DFT results

Zr3Au2 (P4/mmm) by r²SCAN => V/N 20.5 A^3/atom
Mg8Sn2Bi (C2/m, #12) by r²SCAN => bandwidth of hyperbolic dispersion 0.00 eV, average interband dielectric loss factor ε″ over the 800–2500 nm band 54